DFT results

We ran r2SCAN on HSE06 geometries on the C_O–N_O complex in monoclinic hafnium oxide (charge 0, spin 1/2, on the O site with 4 Hf at a mean 2.20 Å and the O site with 3 Hf at a mean 2.08 Å, about C1 symmetry, nucleus: O with 3 Hf at 2.02 to 2.14 Å, 3.1 Å from the atom with the most spin) (remark: this charge is never the stable one; in a test radical the isotropic part was over 25% off the all-electron value) and found that its a_iso(¹⁷O) is -5.14 MHz and its anisotropic ¹⁷O hyperfine coupling constant b (A∥ = a + 2b) is -1.98 MHz.

When Zr on Al's site in α-Al2O3 (space group R-3c) (charge 0, spin 1/2, about C1 symmetry, nucleus: O with 3 Al at 1.80 to 1.95 Å and 1 Zr at 2.07 Å, 2.07 Å from the atom with the most spin) is calculated with HSE06, the a_iso(¹⁷O) is -0.95 MHz, the anisotropic ¹⁷O hyperfine coupling constant b (A∥ = a + 2b) is -6.32 MHz, the ¹⁷O nuclear quadrupole coupling e²Qq/h is 2.30 MHz, the η_Q is 0.32, the Voronoi spin population of the atom is 0.067 electrons and the p-projected spin magnetization within the atom's PAW sphere is 0.016 electrons.

We ran HSE06 on Zr on Si's site next to a vacancy of O in alpha-quartz SiO2 (space group P3221) (charge +1, spin 1/2, about C1 symmetry, nucleus: O with 2 Si at 1.58 to 1.64 Å, 1.58 Å from the atom with the most spin) (remark: this charge is never the stable one) and found that its a_iso(¹⁷O) is -36.9 MHz, its anisotropic ¹⁷O hyperfine coupling constant b (A∥ = a + 2b) is -11.9 MHz, its ¹⁷O nuclear quadrupole coupling e²Qq/h is -5.29 MHz, its η_Q is 0.37, its Voronoi spin population of the atom is 0.073 electrons and its atomic s spin population ρ_s (PAW sphere) is 0.005 electrons.

When a vacancy of O next to interstitial H in HfZrO4 (space group Pc) (polar orthorhombic phase, Hf and Zr in alternate (001) planes, charge -2, spin 1/2, on the O site with 1 Hf and 2 Zr at a mean 2.11 Å, about C1 symmetry, nucleus: O with 2 Hf at 2.02 to 2.08 Å and 1 Zr at 2.15 Å, 3.24 Å from the atom with the most spin) is calculated with HSE06, the a_iso(¹⁷O) is -9.31 MHz, the anisotropic ¹⁷O hyperfine coupling constant b (A∥ = a + 2b) is -4.79 MHz, the ¹⁷O nuclear quadrupole coupling e²Qq/h is 1.89 MHz, the η_Q is 0.23, the Voronoi spin population of the atom is 0.050 electrons and the atomic s spin population ρ_s (PAW sphere) is 0.001 electrons.

We ran r2SCAN on HSE06 geometries on an Al_Ti center in anatase titanium dioxide (charge 0, spin 1/2, about Cs symmetry, nucleus: O with 3 Ti at 1.92 to 2.00 Å, 2.72 Å from the atom with the most spin, mean of 2 alike) (remark: a lower, rearranged state exists; in a test radical the isotropic part was over 25% off the all-electron value) and found that its a_iso(¹⁷O) is -10.7 MHz and its anisotropic ¹⁷O hyperfine coupling constant b (A∥ = a + 2b) is -7.90 MHz.

We ran r2SCAN on HSE06 geometries on P on O's site in InGaZnO4 (space group P2/m) (Ga and Zn ordered in rows, charge +2, spin 1/2, on the O site with 2 Ga and 2 Zn at a mean 2.03 Å, about C1 symmetry, nucleus: O with 1 Ga at 1.97 Å and 3 In at 2.18 to 2.38 Å, 2.73 Å from the atom with the most spin) (remark: this charge is never the stable one; in a test radical the isotropic part was over 25% off the all-electron value) and found that its a_iso(¹⁷O) is -16.1 MHz and its anisotropic ¹⁷O hyperfine coupling constant b (A∥ = a + 2b) is -9.19 MHz.

When a Nᵢ center in B4 zinc oxide (charge +1, spin 1, about Cs symmetry, nucleus: O with 4 Zn at 1.93 to 1.98 Å, 2.95 Å from the atom with the most spin, mean of 2 alike) is calculated with r2SCAN on HSE06 geometries (remark: in a test radical the isotropic part was over 25% off the all-electron value), the a_iso(¹⁷O) is -6.54 MHz and the anisotropic ¹⁷O hyperfine coupling constant b (A∥ = a + 2b) is -2.65 MHz.